Calculated properties

r2SCAN run on V3Rh [Pm-3n] finished: imaginary part of the interband dielectric function at 3 eV = 17, imaginary part of the interband dielectric function at 5 eV = 10
r2SCAN run on Mg2ZnIn [I4/mmm, tetragonal] finished: imaginary part of the interband dielectric function at 0.5 eV = 49, imaginary part of the interband dielectric function at 0.75 eV = 16, imaginary part of the interband dielectric function at 1 eV = 11, imaginary part of the interband dielectric function at 1.25 eV = 15, imaginary part of the interband dielectric function at 1.5 eV = 25, imaginary part of the interband dielectric function at 2 eV = 28
r2SCAN run on La3Si2O [C2/c, monoclinic] finished: imaginary part of the interband dielectric function at 3 eV = 11, imaginary part of the interband dielectric function at 5 eV = 6.0
r2SCAN run on Sr2RhPt3 [R-3m, rhombohedral] finished: imaginary part of the interband dielectric function at 0.5 eV = 56, imaginary part of the interband dielectric function at 0.75 eV = 55, imaginary part of the interband dielectric function at 1 eV = 31, imaginary part of the interband dielectric function at 1.25 eV = 30, imaginary part of the interband dielectric function at 1.5 eV = 34, imaginary part of the interband dielectric function at 2 eV = 18
r2SCAN run on ZrTi5Co4 [P4/mmm, tetragonal] finished: imaginary part of the interband dielectric function at 3 eV = 25, imaginary part of the interband dielectric function at 5 eV = 8.8
r2SCAN run on CaY5Pd6 [Immm, orthorhombic] finished: imaginary part of the interband dielectric function at 0.5 eV = 24, imaginary part of the interband dielectric function at 0.75 eV = 6.8, imaginary part of the interband dielectric function at 1 eV = 7.3, imaginary part of the interband dielectric function at 1.25 eV = 14, imaginary part of the interband dielectric function at 1.5 eV = 14, imaginary part of the interband dielectric function at 2 eV = 7.9
r2SCAN run on Nb14MoIr [P4/mmm, tetragonal] finished: imaginary part of the interband dielectric function at 0.5 eV = 86, imaginary part of the interband dielectric function at 0.75 eV = 43, imaginary part of the interband dielectric function at 1 eV = 28, imaginary part of the interband dielectric function at 1.25 eV = 29, imaginary part of the interband dielectric function at 1.5 eV = 28, imaginary part of the interband dielectric function at 2 eV = 27
r2SCAN+rVV10 run on Ac2Rh [R-3m, rhombohedral] finished: imaginary part of the interband dielectric function at 3 eV = 13, imaginary part of the interband dielectric function at 5 eV = 3.8
r2SCAN run on YScPt2 [Amm2] finished: imaginary part of the interband dielectric function at 0.5 eV = 59, imaginary part of the interband dielectric function at 0.75 eV = 39, imaginary part of the interband dielectric function at 1 eV = 18, imaginary part of the interband dielectric function at 1.25 eV = 17, imaginary part of the interband dielectric function at 1.5 eV = 13, imaginary part of the interband dielectric function at 2 eV = 18
r2SCAN run on YSc2ZnO [P4/mmm, tetragonal] finished: imaginary part of the interband dielectric function at 3 eV = 9.0, imaginary part of the interband dielectric function at 5 eV = 6.9
r2SCAN run on Ag5Al [Cm] finished: imaginary part of the interband dielectric function at 0.5 eV = 107, imaginary part of the interband dielectric function at 0.75 eV = 72, imaginary part of the interband dielectric function at 1 eV = 44, imaginary part of the interband dielectric function at 1.25 eV = 28, imaginary part of the interband dielectric function at 1.5 eV = 22, imaginary part of the interband dielectric function at 2 eV = 9.3
r2SCAN+rVV10 run on LiTi3S6 [P-3m1, trigonal] finished: imaginary part of the interband dielectric function at 3 eV = 4.8, imaginary part of the interband dielectric function at 5 eV = 9.8
r2SCAN+rVV10 run on NaPbBi [Cmc2_1, orthorhombic] finished: imaginary part of the interband dielectric function at 0.5 eV = 3.8, imaginary part of the interband dielectric function at 0.75 eV = 3.8, imaginary part of the interband dielectric function at 1 eV = 4.6, imaginary part of the interband dielectric function at 1.25 eV = 18, imaginary part of the interband dielectric function at 1.5 eV = 35, imaginary part of the interband dielectric function at 2 eV = 25
r2SCAN run on Sc2Au6Zn [P42/mnm] finished: imaginary part of the interband dielectric function at 3 eV = 9.3, imaginary part of the interband dielectric function at 5 eV = 8.9
r2SCAN run on Mg2Ga9Al [P4/mmm, tetragonal] finished: imaginary part of the interband dielectric function at 0.5 eV = 194, imaginary part of the interband dielectric function at 0.75 eV = 149, imaginary part of the interband dielectric function at 1 eV = 119, imaginary part of the interband dielectric function at 1.25 eV = 67, imaginary part of the interband dielectric function at 1.5 eV = 40, imaginary part of the interband dielectric function at 2 eV = 18
r2SCAN+rVV10 run on AuSb2As2 [C2/m, monoclinic] finished: imaginary part of the interband dielectric function at 0.5 eV = 111, imaginary part of the interband dielectric function at 0.75 eV = 77, imaginary part of the interband dielectric function at 1 eV = 53, imaginary part of the interband dielectric function at 1.25 eV = 40, imaginary part of the interband dielectric function at 1.5 eV = 40, imaginary part of the interband dielectric function at 2 eV = 31
r2SCAN run on LaNiCuIn2 [P4/nmm, tetragonal] finished: imaginary part of the interband dielectric function at 3 eV = 7.3, imaginary part of the interband dielectric function at 5 eV = 6.9
r2SCAN run on AgPd2Te2 [C2/m, monoclinic] finished: imaginary part of the interband dielectric function at 0.5 eV = 43, imaginary part of the interband dielectric function at 0.75 eV = 45, imaginary part of the interband dielectric function at 1 eV = 29, imaginary part of the interband dielectric function at 1.25 eV = 22, imaginary part of the interband dielectric function at 1.5 eV = 12, imaginary part of the interband dielectric function at 2 eV = 5.9
r2SCAN run on MgAu4Ga [Cmmm, orthorhombic] finished: imaginary part of the interband dielectric function at 3 eV = 7.1, imaginary part of the interband dielectric function at 5 eV = 4.6
r2SCAN run on Hf2Se3 [C2/m] finished: imaginary part of the interband dielectric function at 0.5 eV = 6.1, imaginary part of the interband dielectric function at 0.75 eV = 10, imaginary part of the interband dielectric function at 1 eV = 21, imaginary part of the interband dielectric function at 1.25 eV = 19, imaginary part of the interband dielectric function at 1.5 eV = 10, imaginary part of the interband dielectric function at 2 eV = 4.6
r2SCAN run on LaYIr2P2O2 [P4mm, tetragonal] finished: imaginary part of the interband dielectric function at 3 eV = 8.2, imaginary part of the interband dielectric function at 5 eV = 5.6
r2SCAN run on Ti2NbPd8 [C2/m, monoclinic] finished: imaginary part of the interband dielectric function at 3 eV = 29, imaginary part of the interband dielectric function at 5 eV = 7.5
r2SCAN run on La6AlSi2 [Immm, orthorhombic] finished: imaginary part of the interband dielectric function at 3 eV = 11, imaginary part of the interband dielectric function at 5 eV = 6.1
r2SCAN run on Tm4Ir7Ge6 [Im-3m, cubic] finished: imaginary part of the interband dielectric function at 3 eV = 19, imaginary part of the interband dielectric function at 5 eV = 10
r2SCAN run on Ti4Al3 [P6/mmm, hexagonal] finished: imaginary part of the interband dielectric function at 0.5 eV = 82, imaginary part of the interband dielectric function at 0.75 eV = 59, imaginary part of the interband dielectric function at 1 eV = 42, imaginary part of the interband dielectric function at 1.25 eV = 33, imaginary part of the interband dielectric function at 1.5 eV = 31, imaginary part of the interband dielectric function at 2 eV = 20
r2SCAN run on NbPd4In [C2/m, monoclinic] finished: imaginary part of the interband dielectric function at 3 eV = 20, imaginary part of the interband dielectric function at 5 eV = 6.7
r2SCAN run on CuAu6Zn5 [Cmmm] finished: imaginary part of the interband dielectric function at 3 eV = 11, imaginary part of the interband dielectric function at 5 eV = 4.4
r2SCAN run on MgAu6Zn5 [Immm] finished: imaginary part of the interband dielectric function at 0.5 eV = 63, imaginary part of the interband dielectric function at 0.75 eV = 22, imaginary part of the interband dielectric function at 1 eV = 20, imaginary part of the interband dielectric function at 1.25 eV = 13, imaginary part of the interband dielectric function at 1.5 eV = 9.3, imaginary part of the interband dielectric function at 2 eV = 15
r2SCAN run on Sr2SnGe2 [Cmmm, orthorhombic] finished: imaginary part of the interband dielectric function at 0.5 eV = 24, imaginary part of the interband dielectric function at 0.75 eV = 26, imaginary part of the interband dielectric function at 1 eV = 24, imaginary part of the interband dielectric function at 1.25 eV = 20, imaginary part of the interband dielectric function at 1.5 eV = 14, imaginary part of the interband dielectric function at 2 eV = 12
r2SCAN run on CaZn2Ge2 [I4/mmm, tetragonal] finished: imaginary part of the interband dielectric function at 0.5 eV = 9.6, imaginary part of the interband dielectric function at 0.75 eV = 7.6, imaginary part of the interband dielectric function at 1 eV = 9.6, imaginary part of the interband dielectric function at 1.25 eV = 14, imaginary part of the interband dielectric function at 1.5 eV = 14, imaginary part of the interband dielectric function at 2 eV = 27
r2SCAN run on Ti2NbMo3 [Cmmm, orthorhombic] finished: imaginary part of the interband dielectric function at 3 eV = 19, imaginary part of the interband dielectric function at 5 eV = 15
r2SCAN run on V4GaAl [P4/mmm, tetragonal] finished: imaginary part of the interband dielectric function at 0.5 eV = 15, imaginary part of the interband dielectric function at 0.75 eV = 27, imaginary part of the interband dielectric function at 1 eV = 30, imaginary part of the interband dielectric function at 1.25 eV = 28, imaginary part of the interband dielectric function at 1.5 eV = 28, imaginary part of the interband dielectric function at 2 eV = 23